First-principles data

melt-quenched amorphous InGaZnO4 (quench rate 270 K/ps), O atom (bonded to 2 Ga and 2 Zn; 3.77 Å from the defect) at an O vacancy holding one H (charge -1; as H on metal; the missing O was bonded to 2 In, 1 Ga and 1 Zn; nearest metals Zn at 1.8 Å, In at 1.8 Å, Ga at 1.9 Å, In at 2.7 Å and Ga at 3.3 Å) / r2SCAN (remark: not checked against measurements; a learned potential made the glass; it may ionize in a larger cell; metals trap two of the electrons, and in HSE06 such forms are almost never as stable as charge +1; includes a lasting rearrangement of the glass; without the cell's charged background, about 0.2 eV higher per unit of positive charge; with the core hole its sign may differ) / initial-state chemical shift of the O 1s binding energy from its mean in the defect-free film: 0.24 eV / O 1s binding energy shift in the initial-state approximation, relative to the same atom without the defect: -0.15 eV